When tetragonal RhSn4 (space group I41/acd, tetragonal) is calculated with DFT-r2SCAN, the states at the Fermi level is 0.35 per eV per atom.

When tetragonal VW4Si10 (space group I4/mmm, tetragonal) is calculated with DFT-r2SCAN, the states at the Fermi level is 0.18 per eV per atom.

We ran DFT-r2SCAN on Na3Sc3CrSe8 (space group R-3m) and found that its states at the Fermi level is 0.24 per eV per atom.

When BaAuAl2Si (space group I4mm) is calculated with DFT-r2SCAN, the states at the Fermi level is 0.30 per eV per atom.

When BaCuPuTe4 (space group P21/m) is calculated with r2SCAN+rVV10, the states at the Fermi level is 0.40 per eV per atom.

We ran DFT-r2SCAN on orthorhombic La11Mg9Co4 (space group Cmmm, orthorhombic) and found that its states at the Fermi level is 0.71 per eV per atom.

When tetragonal CuAu2GeSe4 (space group I-4, tetragonal) is calculated with DFT-r2SCAN, the states at the Fermi level is 0.62 per eV per atom.

We ran DFT-r2SCAN on Hf (space group P63/mmc) and found that its states at the Fermi level is 1.04 per eV per atom.

We ran r2SCAN+rVV10 on orthorhombic FeSb (space group Pmma, orthorhombic) and found that its states at the Fermi level is 0.47 per eV per atom.

We ran DFT-r2SCAN on orthorhombic Ta3Rh4Cu (space group Pmma, orthorhombic) and found that its states at the Fermi level is 0.58 per eV per atom.

We ran DFT-r2SCAN on hexagonal Sc6NiAl2 (space group P-62m, hexagonal) and found that its states at the Fermi level is 0.73 per eV per atom.

We ran DFT-r2SCAN on triclinic Au5In4Ge (space group P1, triclinic) and found that its states at the Fermi level is 0.33 per eV per atom.